Computed values

Task: estimate the PBE result for IrBa in P4/nmm.
Answer: magnetic moment 0.00 μB/atom

Task: estimate the r2SCAN result for the (221) surface of Pd3Pb in Pm-3m.
Answer: surface energy 1.25 J/m2